Calculated properties

Formula & Symmetry & System & Method & Result \\
\hline
orthorhombic Ti$_{3}$Ni$_{4}$P$_{4}$ & Immm & spin-orbit: if heavy & DFT (r2SCAN) & resistivity at 300 K of a square wire 8 nm wide in r2SCAN, with any correction for spin-orbit coupling 58.0 μΩ cm \\
Al3Ge & Pm-3m & - & DFT (r2SCAN) & resistivity at 300 K of a square wire 8 nm wide in r2SCAN, with any correction for spin-orbit coupling 13.4 μΩ cm; Drude lifetime of the electrons at 300 K in r2SCAN, with any correction for spin-orbit coupling 4.9 fs; phonon-limited resistivity at 77 K by Ziman's formula 1.13 μΩ cm; plasma energy in r2SCAN, with any correction for spin-orbit coupling 12.53 eV; rise of the phonon-limited resistivity with temperature at 300 K in r2SCAN, with any correction for spin-orbit coupling 0.357 % per K; ratio of the highest to the lowest resistivity by direction in r2SCAN, with any correction for spin-orbit coupling 1.00 \\